First-principles data

formula; space group; case; functional; calculated band gap E_g [eV]
carbon disulphide; P4_2/mnm; -; GW (G0W0 from r2SCAN); 5.5
CrPt6Sn; P4/mmm; on the lattice of CrRh6Sn; r2SCAN; 0.0